DFT results

When trigonal BaMg2P2(10-11) deposited on cubic GeTe(100) is calculated with r2SCAN+rVV10 with HSE06 band edges, the valence offset (film less substrate) is -0.976 eV and the conduction offset (film less substrate) is 0.499 eV.

We ran r2SCAN+rVV10 with HSE06 band edges on cubic ZnAl2O4(111) deposited on rhombohedral MgTiO3(01-12) and found that its valence offset (film less substrate) is 0.802 eV and its conduction offset (film less substrate) is 1.58 eV.

When tetragonal MgF2(101) deposited on 4H-CdBr2(0001) [4H polytype] is calculated with r2SCAN+rVV10 with HSE06 band edges, the valence offset (film less substrate) is -2.48 eV and the conduction offset (film less substrate) is 3.26 eV.

We ran r2SCAN+rVV10 with HSE06 band edges on orthorhombic Sr2In2O5(100) deposited on tetragonal BaTiO3(110) and found that its valence offset (film less substrate) is 0.919 eV and its conduction offset (film less substrate) is -0.0666 eV.